Computed values

We ran rev-vdW-DF2 on r2SCAN+rVV10 geometries on the reaction Zr-O + H2 → Zr-H + H-O of one molecule with one Zr-O bond in ZrO₂ with an amorphous structure (bond selected as typical, Zr–O distance 2.02 Å, first shell of 7 O for the attacked Zr and 3 Zr for the leaving O, Zr–O–Zr angles involving the bond 107°, 145°) (remark: the same calculation in r2SCAN+rVV10 missed its lab check on reaction energies; a learned potential made the glass; other bonds change too; the search is unsure in glasses with a metal; the attacked bond doesn't fully break) and found that its reaction energy (from the free gas and the empty glass, negative if favourable) is 1.34 eV. When an O atom (bonded to 3 In at 2.08 to 2.14 Å) in amorphous In-Ga-Zn-O (In:Ga:Zn = 2:3:1) (defect-free, melt-quenched sample 1) is calculated with LAK on r2SCAN geometries (remark: such values missed their lab check; a learned potential made the glass), the quadrupole coupling C_Q of ¹⁷O is 2.96 MHz.